Computed values

| Formula | Space group | Case | Theory | Result | experiment |
|---|---|---|---|---|---|
| PbTe | P63/mmc | +2% uniaxial strain along [0001] | PBEsol0 | calculated smallest direct gap 1.143 eV; median energy of the optical transitions 3.218 eV | unstrained PbTe (rocksalt, Fm-3m): smallest direct gap 0.32 eV (300 K, direct) |
| Mg3CdPbSeTe4 | Cm | on the lattice of Mg3CdHgSeTe4 | GW (G0W0@r2SCAN) | calculated band gap 2.31 eV | - |
| Ti2TaSn | P42/mmc | -1% biaxial strain in the (001) plane | r2SCAN | volume 17.9 Å³ per atom | - |
| Y3RuSn3Ge2 | P-62m | +1.5% uniaxial strain along [1-100] | PET-OMat-S (machine-learned potential) | volume 22.7 Å³ per atom | - |
| Ba3Cu6SiGe2 | C2/m | +2.25% biaxial strain in the (001) plane, other dimensions held | SevenNet-0 (machine-learned potential) | energy relative to the unstrained cell 10.26 meV/atom; mean in-plane stress, positive in tension 3.112 GPa | - |
| TiRu2Si | Fm-3m | +1% uniaxial strain along [110] | AM05+SOC | density of states within about 0.2 eV of the Fermi level 0.035 states/eV per atom | - |
| BiSb3P4Te4 | P1 | - | LDA | volume 28.4 Å³ per atom | - |
| Hf2TiGe2 | P4/mbm | - | HSE06 | volume 17.9 Å³ per atom | - |